First-principles data

r²SCAN run on amorphous In-Ga oxide (In:Ga = 2:1), Ga atom (bonded to 5 O; 2.91 Å from the defect) at interstitial H (charge +1; as a hydroxyl; nearest metals In at 2.5 Å, In at 2.7 Å, Ga at 2.7 Å, In at 2.7 Å and In at 2.9 Å) (remark: not checked against measurements; a learned potential made the glass; without the cell's charged background, about 0.2 eV higher per unit of positive charge; with the core hole its sign may differ) finished: initial-state contribution to the Ga 1s binding energy shift from the average over Ga atoms in the defect-free film = 0.05 eV, initial-state Ga 1s core-level binding energy shift relative to the same atom in the defect-free structure = 0.16 eV